Computed values

Calculations on Mg3Ga (space group Pm-3m) with LDA (remark: without LO-TO splitting) yield a maximum zone-center phonon frequency (no LO-TO splitting) of 281 cm-1.
Calculations on Bi3AsO4F4 (space group P1) with r2SCAN+D3(BJ) (remark: without LO-TO splitting) yield a maximum zone-center phonon frequency (no LO-TO splitting) of 745 cm-1.
With r²SCAN, we obtain for TaWO4 (space group P-421m) an intrinsic resistivity at 300 K of 53.1 micro-ohm cm.
With LDA (VWN), we obtain for SiN2 (space group Pa-3) a theoretical E_g (direct) of 5.621 eV.
With LDA, we obtain for CoAuSn4 (space group P4/mmm) a DOS within ~0.2 eV of E_F of 0.441 states/eV per atom.
Calculations on ordered Ga0.5Al0.5P (space group R3m) (+0.75% isotropic strain within the (0001) plane) with N12 yield a minimum optical phonon frequency ω_min at the Γ point (imaginary modes negative) of 98.16 cm-1.
Calculations on V4ZnC2S (space group P-6m2) with SG4 yield a formation energy per atom of -0.64 eV atom⁻¹.
With vdW-DF3-opt2, we obtain for ordered ZrMo0.5W0.5Ge2Si2 (space group C222) a theoretical bandgap of 0.00 eV.
With LDA, we obtain for Ti3TaN (space group Pm-3m) a formation energy per atom of -0.99 eV atom⁻¹.
Calculations on CaLaSi2 (space group Amm2) with r²SCAN yield a DOS within ~0.2 eV of E_F of 0.610 states/eV per atom, a mean magnitude of the group velocity on the Fermi surface of 3.102 10⁵ m/s, a free-carrier plasma energy averaged over all directions of 2.835 eV and a mean ρ_0 × λ over crystal directions of 21.73 10⁻¹⁶ Ω m².
With SOGGA, we obtain for ordered AlP0.4As0.4Sb0.2 (space group I-4m2) a volume of 22.9 Å^3/atom.
Calculations on scheelite-type YVO4 with rSCAN (remark: doubtful: it includes the strain energy of another functional's geometry) yield a structural energy difference relative to the I41/amd form of 20.34 meV/atom.
With r2SCAN+D3(BJ)-ATM, we obtain for Li2BeSiTe4 (space group I-4) a volume of 27.0 Å^3/atom.
With LDA, we obtain for CaHg3F8 (space group Pm-3m) an average electron effective mass of 0.38 m_e.
Calculations on Pb4Se3S (space group Cm) with PBEsol (remark: doubtful) yield a lattice parameter a of 15.35 angstrom and a ∠(a, c) of the conventional cell of 127.2 °.
Calculations on Sr2CuPbTe4 (space group P2/m) with optB88-vdW yield a theoretical bandgap of 0.00 eV.